When Li2AgF3 (Immm) is calculated with DFT (r2SCAN), the lowest zone-centre optic mode frequency (negative when imaginary) is -197.1 cm⁻¹, the mean clamped-ion dielectric constant is 2.628 and the long-wavelength index of refraction (isotropic average) is 1.621.